Calculated properties

MgVGe (P4/nmm, no. 129), at 2 GPa
functional: WC
near-Fermi-level density of states (DOS, window half-width ≈ 0.2 eV): 0.535 states/eV per atom

LaNiCu₂ (R-3m, no. 166)
functional: mBEEF
near-Fermi-level density of states (DOS, window half-width ≈ 0.2 eV): 0.799 states/eV per atom
mean Fermi velocity ⟨v_F⟩: 3.044 10⁵ m/s

Ti₄VIr₃ (I4/mmm, no. 139)
functional: PBEsol
near-Fermi-level density of states (DOS, window half-width ≈ 0.2 eV): 0.492 states/eV per atom
Hill shear modulus: 87.78 GPa
E_VRH: 233.4 GPa
elastic tensor component C11: 350.1 GPa
elastic tensor component C12: 168.5 GPa
elastic tensor component C13: 159.4 GPa

D022 TaNi₃ (I4/mmm, no. 139), (001) plane strained biaxially by -1.2%
functional: PBEsol
near-Fermi-level density of states (DOS, window half-width ≈ 0.2 eV): 0.366 states/eV per atom
mean Fermi velocity ⟨v_F⟩: 4.443 10⁵ m/s
E_strained − E_unstrained: 4.212 meV per atom
mean in-plane normal stress in the tension-positive convention: -4.831 GPa

FeB (P-6m2, no. 187), (11-20) plane strained biaxially by +0.75%
functional: SCAN
near-Fermi-level density of states (DOS, window half-width ≈ 0.2 eV): 0.400 states/eV per atom
mean Fermi velocity ⟨v_F⟩: 3.956 10⁵ m/s
E_strained − E_unstrained: 2.088 meV per atom
mean in-plane normal stress in the tension-positive convention: 4.776 GPa

PtAgCu₂ (P2/m, no. 10)
functional: HSE06
near-Fermi-level density of states (DOS, window half-width ≈ 0.2 eV): 0.242 states/eV per atom
mean Fermi velocity ⟨v_F⟩: 9.735 10⁵ m/s

ScPt₇ (Fm-3m, no. 225)
functional: HSE12+SOC
near-Fermi-level density of states (DOS, window half-width ≈ 0.2 eV): 0.612 states/eV per atom

Ni₂Ge (P6₃/mmc, no. 194), (11-20) plane strained biaxially by +1%
functional: vdW-DF3-opt1
near-Fermi-level density of states (DOS, window half-width ≈ 0.2 eV): 0.618 states/eV per atom

TiNb2Mo2N5 (P3m1)
functional: PBEsol
near-Fermi-level density of states (DOS, window half-width ≈ 0.2 eV): 0.399 states/eV per atom
Hill shear modulus: 210.8 GPa
E_VRH: 523.9 GPa
elastic tensor component C11: 604.5 GPa
elastic tensor component C12: 185.4 GPa
elastic tensor component C13: 185.4 GPa

VAgSi₂ (P4/mmm, no. 123)
functional: PBEsol
near-Fermi-level density of states (DOS, window half-width ≈ 0.2 eV): 0.539 states/eV per atom
orientationally averaged unscreened plasma frequency: 4.076 eV
basal-plane Drude plasma energy ħω_p: 4.470 eV
c-axis Drude plasma frequency: 3.146 eV
(ρλ)_avg over directions: 12.76 10⁻¹⁶ Ω m²
resistivity–mean free path product in the basal plane: 10.38 10⁻¹⁶ Ω m²

Zr6C2B (P-31m)
functional: HSE12s
near-Fermi-level density of states (DOS, window half-width ≈ 0.2 eV): 0.496 states/eV per atom

Pt2ZnCu5 (I4/mmm)
functional: r2SCAN
near-Fermi-level density of states (DOS, window half-width ≈ 0.2 eV): 0.217 states/eV per atom

Sr₂Au₃Ga (Pmm2, no. 25)
functional: PBEsol
near-Fermi-level density of states (DOS, window half-width ≈ 0.2 eV): 0.574 states/eV per atom
Hill shear modulus: 19.78 GPa
E_VRH: 53.19 GPa
Poisson's ratio (Voigt–Reuss–Hill average): 0.344
polycrystalline longitudinal elastic wave velocity v_l: 2.965 km/s
transverse sound velocity v_t of the polycrystalline aggregate: 1.445 km/s

ordered ScAl₀.₅In₀.₅ (Fm-3m, no. 225), constrained to the Sc₂ZnIn lattice
functional: BEEF-vdW
near-Fermi-level density of states (DOS, window half-width ≈ 0.2 eV): 0.532 states/eV per atom
mean Fermi velocity ⟨v_F⟩: 2.765 10⁵ m/s

Fe3Rh4Ge (P4/mmm), at 8 GPa
functional: PBEsol
near-Fermi-level density of states (DOS, window half-width ≈ 0.2 eV): 0.898 states/eV per atom
degree of spin polarisation around E_F: -57.60 %
largest single-site spin moment (m_max): 3.100 μB

LaIr2GeSi (I4mm)
functional: r2SCAN
near-Fermi-level density of states (DOS, window half-width ≈ 0.2 eV): 0.330 states/eV per atom
orientationally averaged unscreened plasma frequency: 4.096 eV
basal-plane Drude plasma energy ħω_p: 3.245 eV
c-axis Drude plasma frequency: 5.409 eV
(ρλ)_avg over directions: 18.93 10⁻¹⁶ Ω m²
resistivity–mean free path product in the basal plane: 28.32 10⁻¹⁶ Ω m²

ordered Hf₀.₂₅Ti₀.₇₅ (P4/mmm, no. 123)
functional: PBEsol+SOC
near-Fermi-level density of states (DOS, window half-width ≈ 0.2 eV): 1.710 states/eV per atom
mean Fermi velocity ⟨v_F⟩: 3.150 10⁵ m/s

Sc₂IrAg (Fm-3m, no. 225)
functional: SCAN+rVV10
near-Fermi-level density of states (DOS, window half-width ≈ 0.2 eV): 0.517 states/eV per atom
mean Fermi velocity ⟨v_F⟩: 5.299 10⁵ m/s

In₃BAsSb₃ (R3m, no. 160)
functional: LDA
near-Fermi-level density of states (DOS, window half-width ≈ 0.2 eV): 0.098 states/eV per atom

Mo (Pm-3n, no. 223)
functional: LDA
near-Fermi-level density of states (DOS, window half-width ≈ 0.2 eV): 0.584 states/eV per atom

HfTiSe₂Te₂ (P-3m1, no. 164), uniaxial strain ∥ [11-20]: +1.5%
functional: optB88-vdW
near-Fermi-level density of states (DOS, window half-width ≈ 0.2 eV): 0.486 states/eV per atom
E_strained − E_unstrained: 1.591 meV per atom
uniaxial normal stress (compression negative): 1.266 GPa

TaSb₂ (P4/nmm, no. 129), constrained to the HfSb₂ lattice
functional: HISS
near-Fermi-level density of states (DOS, window half-width ≈ 0.2 eV): 0.485 states/eV per atom

CaMgZn2In (I-4m2)
functional: LDA
remark: doubtful: it relaxed to a cell whose proportions differ from the given one's by over 8%
near-Fermi-level density of states (DOS, window half-width ≈ 0.2 eV): 0.508 states/eV per atom
elastic tensor component C11: 58.03 GPa
elastic tensor component C12: 69.60 GPa
elastic tensor component C13: 47.29 GPa
elastic tensor component C33: 92.25 GPa
elastic tensor component C44: 34.61 GPa

RuCu4Al3 (P3m1)
functional: HSE06
near-Fermi-level density of states (DOS, window half-width ≈ 0.2 eV): 0.327 states/eV per atom

LaTi₂Ga₂ (I4/mmm, no. 139), constrained to the LaSc₂Ga₂ lattice
functional: HSEsol
near-Fermi-level density of states (DOS, window half-width ≈ 0.2 eV): 0.709 states/eV per atom
degree of spin polarisation around E_F: 7.07 %
largest single-site spin moment (m_max): 1.166 μB

PdB₃ (P-6m2, no. 187)
functional: PBEsol
near-Fermi-level density of states (DOS, window half-width ≈ 0.2 eV): 0.312 states/eV per atom
mean Fermi velocity ⟨v_F⟩: 5.527 10⁵ m/s
orientationally averaged unscreened plasma frequency: 6.124 eV
basal-plane Drude plasma energy ħω_p: 4.726 eV
c-axis Drude plasma frequency: 8.236 eV
(ρλ)_avg over directions: 8.743 10⁻¹⁶ Ω m²

Rh₂Ru (Immm, no. 71), constrained to the Rh₂Ni lattice
functional: r2SCAN+rVV10
near-Fermi-level density of states (DOS, window half-width ≈ 0.2 eV): 0.839 states/eV per atom
mean Fermi velocity ⟨v_F⟩: 5.411 10⁵ m/s

TiV₄W (F-43m, no. 216)
functional: TM
near-Fermi-level density of states (DOS, window half-width ≈ 0.2 eV): 1.632 states/eV per atom

Rh₃Al (Pm-3m, no. 221), constrained to the Rh₃Ga lattice
functional: r2SCAN
near-Fermi-level density of states (DOS, window half-width ≈ 0.2 eV): 0.867 states/eV per atom
mean Fermi velocity ⟨v_F⟩: 3.482 10⁵ m/s
orientationally averaged unscreened plasma frequency: 5.383 eV
(ρλ)_avg over directions: 8.077 10⁻¹⁶ Ω m²

Sc₂Au₂CuZnAl₂ (P-4m2, no. 115)
functional: HSE12
near-Fermi-level density of states (DOS, window half-width ≈ 0.2 eV): 0.164 states/eV per atom

Ta₂Co (I4/mcm, no. 140), (110) plane strained biaxially by +2%, remaining dimensions unchanged
functional: MS0
remark: doubtful: the average over energy may be far from the value at the Fermi level itself, and can even change the other way
near-Fermi-level density of states (DOS, window half-width ≈ 0.2 eV): 0.923 states/eV per atom

Zr₆PtSb₂ (P-62m, no. 189)
functional: MS-B86bl
near-Fermi-level density of states (DOS, window half-width ≈ 0.2 eV): 0.660 states/eV per atom